DFT results

Crystal	Space group	Case	Theory	Result
rhombohedral Li4RaSb2	R-3m, No. 166	-	PBEsol	volume 24.8 Å³/atom
rhombohedral Li2NaInCl6	R3, No. 146	under biaxial strain of -2.4% in the (10-10) plane, other dimensions fixed	HSE06	lowest optical phonon at the zone centre (negative if imaginary) 89.54 cm⁻¹